Computed values

PET-OMat-S (machine-learned potential) gives δ-MoN in P6_3mc, hexagonal (+1.5% (0001) biaxial strain) an energy relative to the unstrained cell of 7.123 meV/atom and a mean in-plane stress, positive in tension of 7.388 GPa.